Computed values

Task: estimate the rev-vdW-DF2 result for N(CH3)2 transfer from adsorbed Al(N(CH3)2)3 to the Al/Ru-terminated RuAl(110) surface to leave adsorbed Al(N(CH3)2)2.
Answer: Al-N distance in the transition state (breaking bond) 2.25 Å, magnitude of the transition state's imaginary frequency (rigid slab) 71 cm-1, net Bader charge on the adsorbate in the transition state 0.02 e and zero-point correction to the forward barrier 0.00 eV

Task: estimate the rev-vdW-DF2 result for the reaction AlH2(iPr-amd)* → AlH2* + iPr-amd* on Al-terminated NiAl(100) (iPr-amd: N,N'-diisopropylacetamidinate) (remark: the barrier may be far too high, as the path may not begin at the reactant's lowest pose).
Answer: Al-N distance in the transition state (breaking bond) 2.48 Å, magnitude of the transition state's imaginary frequency (rigid slab) 79 cm-1, net Bader charge on the adsorbate in the transition state -1.72 e and zero-point correction to the forward barrier 0.04 eV